{"formula": "TaWNb2Co6Al6", "sg": "I4mm, tetragonal", "xc": "MS1", "remark": "doubtful: it includes the strain energy of another functional's geometry", "enthalpy of mixing ΔH_mix from the P4mm end members TaNbCo3Al3 and WNbCo3Al3 [meV atom⁻¹]": -27.87}